DFT results

Calculations on the etch step (*O)Si(CH3)3 + COF2(g) → (*O)SiF(CH3)2 + CH3(COF)(g) (COF2 replacing CH3) on α-cristobalite SiO2(101) with 2.4 OSiMe3 and 2.4 OH per nm² (1.63 nm² cell) with ωB97M-V//r2SCAN+rVV10 with a CCSD(T) cluster correction (remark: not checked against measurements; a better way to the gas may need less) yield an energy to desorb the gaseous product of 0.63 eV.